harmonic transition-state theory on RPBE//rev-vdW-DF2 gives the reaction AlH3(N(CH3)3)* → AlH3* + N(CH3)3* on Al/Sc-terminated Al3Sc(111) precovered with 2.5 (MeCp) per nm² (in-plane cell area 2.03 nm²) (remark: the surface itself rearranges; the layer rearranges into a higher form than its reference, and a lower one may exist; may include a further rebuilding of the surface; may be too fast, as any rise to the separated fragments isn't counted) a decadic logarithm of the reactive sticking coefficient at 300 °C in the absence of blocking by the layer of -12.6.
HSE06 hybrid DFT gives a substitutional Ti impurity at the Hf site paired with a substitutional Sn impurity at the Hf site (TiHf–SnHf) in baddeleyite-type HfO2 (charge +1, spin 1/2, about C1 symmetry, nucleus: O with 1 Ti at 2.06 Å, 1 Hf at 2.23 Å and 1 Sn at 2.27 Å, with the most spin) a ¹⁷O principal hyperfine coupling constant (smallest in magnitude) of 74.6 MHz, an intermediate-magnitude principal value of the ¹⁷O hyperfine tensor of 75.8 MHz, a largest-magnitude principal value of the ¹⁷O hyperfine tensor of -294 MHz and a core-polarization contribution to the ¹⁷O isotropic hyperfine coupling constant of 106 MHz.
RPBE on r2SCAN geometries gives lanthanum impurity atoms dissolved in cubic RuSi [Pm-3m] (rich limits from the elemental reference phases or the onset of spontaneous vacancy formation, neglecting secondary compound phases) (remark: the same calculation in r2SCAN missed its lab check; this route is in doubt) an activation energy for Ru-vacancy-mediated diffusion at equilibrium under Ru-rich conditions, referenced to the most stable site of 5.39 eV and an equilibrium activation energy Q for diffusion via Ru vacancies in the Si-rich limit, measured from its lowest-energy site of 3.98 eV.
binary-encounter-Bethe (BEB) theory on G0W0 levels//ωB97X-D3(BJ) gives gaseous CH3CHF2 (name: 1,1-difluoroethane) (remark: this method missed its lab check) a peak electron-impact total ionization cross section (TICS) of 7.18 Å².